Q: What does WC give for the Au-In-Sn compound Au<sub>9</sub>In<sub>2</sub>Sn in P-3m1?
A: The volume per atom is 18.2 Å3/atom.